According to GGA-PBEsol, the point defect Ge_Al (5-fold site) in tetragonal SrAl₄ intermetallic (I4/mmm, #139) (x_Ge = 5%) has a density of states within about 0.4 eV of the Fermi energy of 0.321 states/eV per atom.
At the r2SCAN meta-GGA level, the neutral point defect V_Cu (4-fold site) in tetragonal lutetium barium copper oxide (LuBa₂Cu₃O₆) (P4/mmm, #123) (periodic cell with 48 atoms) shows a density of states within about 0.4 eV of the Fermi energy of 0.417 states/eV per atom.
At the SCAN level, the point defect Zn_Cu (site 2 of 2) in famatinite (Cu₃SbS₄) (x_Zn = 16.7%) shows a density of states within about 0.4 eV of the Fermi energy of 0.328 states/eV per atom.
At the PW91 level, the point defect Si_Al in orthorhombic IrCuAl₂ intermetallic (Pmmm, #47) (25% Si-doped, under -3% (100) epitaxial strain) shows a density of states within about 0.4 eV of the Fermi energy of 0.352 states/eV per atom.
At the DFT-LDA level, the neutral point defect Hᵢ in orthorhombic copper hafnium titanium antimonide (CuHfTiSb₃) (Pmm2, #25) (periodic cell with 24 atoms) shows a density of states within about 0.4 eV of the Fermi energy of 0.554 states/eV per atom.
According to DFT-LDA, the neutral point defect Bᵢ in epsilon-ZrH₂ (I4/mmm, #139) (periodic cell with 24 atoms) has a density of states within about 0.4 eV of the Fermi energy of 0.281 states/eV per atom.
According to GGA-PBE, B2 LiMg (Pm3̄m, #221) has a density of states within about 0.4 eV of the Fermi energy of 0.415 states/eV per atom.
According to GGA-PBEsol, trigonal ordered CoTa₁.₅Nb₁.₅S₆ (P321, #150) has a density of states within about 0.4 eV of the Fermi energy of 0.491 states/eV per atom and a mixing energy relative to CoTa₃S₆ and CoNb₃S₆ in the P6322 structure of -0.687 meV atom⁻¹.
At the DFT-LDA level, the point defect Mg_Na in tetragonal sodium aluminum silicide (NaAlSi) (P4/nmm, #129) (x_Mg = 25%) shows a density of states within about 0.4 eV of the Fermi energy of 0.227 states/eV per atom.
According to optB88-vdW, the neutral point defect V_S (next to 3 Mo) in hexagonal titanium molybdenum sulfide (TiMoS₄) (P6̄m2, #187) (periodic cell with 24 atoms) has a density of states within about 0.4 eV of the Fermi energy of 0.322 states/eV per atom.
According to GGA-PBEsol, the point defect Mo_Ta in rhombohedral Ta₃CN₂ (R32, #155) (1 out of 12) has a density of states within about 0.4 eV of the Fermi energy of 0.381 states/eV per atom.
At the GGA-PBEsol level, a neutral Ta vacancy in TaCo2 (R-3m) (under +1% of biaxial strain in the (111) plane, 24-atom cell) shows a density of states within about 0.4 eV of the Fermi energy of 1.404 states/eV per atom, a spin polarization P close to the Fermi level of -17.26 %, a total spin magnetic moment of the cell of 6.439 μ_B and a largest local magnetic moment (spin contribution) of 0.634 μ_B.
At the SCAN level, the point defect Mg_In (next to 1 As and 3 Sb) in trigonal In₃AsSb₂ (P3m1, #156) (1 out of 12) shows a density of states within about 0.4 eV of the Fermi energy of 0.145 states/eV per atom.
According to MS2, a neutral Sc-on-In antisite in Sc2Ni2In (P4/mbm) (30-atom cell) (remark: doubtful: the average over energy may be far from the value at the Fermi level itself, and can even change the other way) has a density of states within about 0.4 eV of the Fermi energy of 0.698 states/eV per atom.
At the r²SCAN+rVV10 level, O substituting for S in TaPbS2 (P63/mmc) (25% O) shows a density of states within about 0.4 eV of the Fermi energy of 0.302 states/eV per atom.
At the DFT-LDA level, the point defect Pb_As in rhombohedral sodium tin arsenide (NaSn₂As₂) (R3̄m, #166) (1 out of 14) shows a density of states within about 0.4 eV of the Fermi energy of 0.275 states/eV per atom.
According to r2SCAN meta-GGA, TiNbCN (R3m) has a density of states within about 0.4 eV of the Fermi energy of 0.336 states/eV per atom.
According to GGA-PBE, As substituting for C in CSi2 (P-3m1) (1 in 8) has a density of states within about 0.4 eV of the Fermi energy of 0.223 states/eV per atom.
At the r2SCAN meta-GGA level, the point defect N_C (next to 3 Mo and 3 Nb) in trigonal titanium niobium molybdenum carbide (TiNb₃Mo₂C₃) (P3m1, #156) (x_N = 8.33%) shows a density of states within about 0.4 eV of the Fermi energy of 0.499 states/eV per atom.
According to r²SCAN+D3(BJ), monoclinic Na₆ZnGa₂ intermetallic (C2/m, #12) has a density of states within about 0.4 eV of the Fermi energy of 0.395 states/eV per atom.
According to GGA-PBE, the neutral point defect V_Au in hexagonal Au₃Ag₃Sn₂ intermetallic (P6̄m2, #187) (periodic cell with 24 atoms) has a density of states within about 0.4 eV of the Fermi energy of 0.292 states/eV per atom.
At the GFN1-xTB (tight binding) level, a freestanding sheet of platinum selenide (PtSe₂) (remark: doubtful: the average over energy may be far from the value at the Fermi level itself, and can even change the other way) shows a density of states within about 0.4 eV of the Fermi energy of 0.063 states/eV per atom.
According to GGA-PBE, the neutral point defect V_Zr (15-fold site) in monoclinic Zr₆P₂O (C2/m, #12) (periodic cell with 27 atoms) has a density of states within about 0.4 eV of the Fermi energy of 0.639 states/eV per atom.
At the GGA-PBE level, tetragonal niobium antimonide (Nb₃Sb) (P4₂/mmc, #131) (-1.6% biaxial strain in the (001) plane) (remark: doubtful) shows a density of states within about 0.4 eV of the Fermi energy of 0.573 states/eV per atom.
According to r²SCAN+SOC, Hf substituting for Zr in Zr3TaC4 (Pm-3m) (1 in 12) has a density of states within about 0.4 eV of the Fermi energy of 0.214 states/eV per atom.
At the r²SCAN+D3(BJ) level, Si4GeC3 (P-43m) (remark: doubtful) shows a density of states within about 0.4 eV of the Fermi energy of 0.083 states/eV per atom.
According to r2SCAN meta-GGA, cubic Mg₄Ag₃Au intermetallic (Im3̄m, #229) (remark: doubtful) has a density of states within about 0.4 eV of the Fermi energy of 0.308 states/eV per atom.
At the rVV10 level, ZrMoSe4 (P-6m2) (remark: doubtful) shows a density of states within about 0.4 eV of the Fermi energy of 0.264 states/eV per atom.
According to GGA-PBEsol, D023 ZrAl₃ has a density of states within about 0.4 eV of the Fermi energy of 0.273 states/eV per atom.
At the GGA-PBE level, the neutral point defect v_V in CaCl2-type VO₂ (Pnnm, #58) (periodic cell with 24 atoms) shows a density of states within about 0.4 eV of the Fermi energy of 0.308 states/eV per atom, a spin polarization P close to the Fermi level of 63.51 %, a total spin magnetic moment of the cell of 2.996 μ_B and a largest local magnetic moment (spin contribution) of 0.972 μ_B.
According to GGA-PBEsol, the point defect Co_Fe in L12 Fe₃Pt (x_Co = 8.33%) has a density of states within about 0.4 eV of the Fermi energy of 1.070 states/eV per atom, a spin polarization P close to the Fermi level of -48.46 %, a total spin magnetic moment of the cell of 33.01 μ_B and a largest local magnetic moment (spin contribution) of 2.773 μ_B.
At the rev-vdW-DF2 level, monoclinic ordered Hf₀.₅Ti₀.₅SeTe (Pm, #6) shows a density of states within about 0.4 eV of the Fermi energy of 0.410 states/eV per atom.